Computed values

HSE predicts that Ca on Zr's site next to Ti on Zr's site in monoclinic ZrO2 (P21/c) (charge -1, spin 1/2, about C1 symmetry, nucleus: Ti with 6 O at 1.84 to 2.15 Å, part of the defect, 2.83 Å from the atom with the most spin) (remark: transition-metal guests' couplings missed their lab check; this charge is never the stable one) has a principal value of A(⁴⁷Ti) with the smallest magnitude of 1.92 MHz, a ⁴⁷Ti principal hyperfine coupling constant (intermediate in magnitude) of 2.15 MHz, a ⁴⁷Ti principal hyperfine coupling constant (largest in magnitude) of 2.33 MHz and a core-polarization (CP) term of the ⁴⁷Ti contact hyperfine interaction of -1.22 MHz.
HSE predicts that Ru incorporated on the Ti sublattice in rutile (O2Ti) (charge -1, spin 1/2, about D2h symmetry, nucleus: Ti with 6 O at 1.94 to 2.01 Å, 3.57 Å from the atom with the most spin, mean of 4 alike) (remark: hardly checked against measurements for such a metal) has a principal value of A(⁴⁷Ti) with the smallest magnitude of 0.49 MHz, a ⁴⁷Ti principal hyperfine coupling constant (intermediate in magnitude) of 0.54 MHz, a ⁴⁷Ti principal hyperfine coupling constant (largest in magnitude) of 0.97 MHz and a core-polarization (CP) term of the ⁴⁷Ti contact hyperfine interaction of 0.39 MHz.
HSE gives Co on Ti's site in tetragonal SrTiO3 (I4/mcm) (charge -1, spin 2, about C1 symmetry, nucleus: Ti with 6 O at 1.87 to 2.06 Å, 3.88 Å from the atom with the most spin) (remark: hardly checked against measurements for such a metal; the ground state is unsure; some of the distortion may be the host's own) a principal value of A(⁴⁷Ti) with the smallest magnitude of -1.29 MHz, a ⁴⁷Ti principal hyperfine coupling constant (intermediate in magnitude) of -1.30 MHz, a ⁴⁷Ti principal hyperfine coupling constant (largest in magnitude) of -2.06 MHz and a core-polarization (CP) term of the ⁴⁷Ti contact hyperfine interaction of 0.16 MHz.